Computed values

[r2SCAN] Zr₈C₃ON₄ (R3̄m): N 2p orbital occupancy per atom = 4.2, occupied N 2p band centre relative to EF = -5.05 eV